DFT results

Compound  Space group  Theory  Remark  Minimum optical phonon frequency ω_min at the Γ point (imaginary modes negative) [cm⁻¹]
cubic Ta4InSe4S4  F-43m, #216  GGA-PBEsol  -  -75.68
K2MnGeF6  R-3  GGA-PBEsol  -  -27.05
Cd2HgZn2S5  Cm  Stillinger-Weber (force field)  -  70.74
tetragonal BaFeP  P4/nmm, #129  PET-OMat-S (machine-learned potential)  -  62.46
PtIn5  I4/mcm  PET-OMat-S (machine-learned potential)  -  45.57
monoclinic BiTeSe4  P2/m, #10  rVV10  -  42.07
trigonal CaZnO2  P3121, #152  MACE-MPA-0 (machine-learned potential)  -  34.35
tetragonal MgAg2SiS4  I-42m, #121  GGA-PBEsol  -  50.72
orthorhombic IrGe4  Ccce, #68  PET-MAD-S 1.6 (machine-learned potential)  doubtful: it relaxed to a cell whose proportions differ from the given one's by over 8%  89.69
trigonal PdTl2F6  P-3m1, #164  GGA-PBEsol  -  34.87
orthorhombic TiTaMo4  Cmmm, #65  PET-OMat-S (machine-learned potential)  -  147.4
rhombohedral ordered Mg0.25Zn0.75Se0.75Te0.25  R3m, #160  PET-MAD-S 1.6 (machine-learned potential)  -  36.78
orthorhombic Hf5NbRu6  Immm, #71  PET-MAD-S 1.6 (machine-learned potential)  -  84.39
tetragonal Ta4NbC4  I4/m, #87  GGA-PBEsol  -  146.6
monoclinic Ga2AlAs3  C2, #5  DFT-LDA  -  75.94
BaPt2Zn2  I4/mmm  MACE-MPA-0 (machine-learned potential)  -  60.31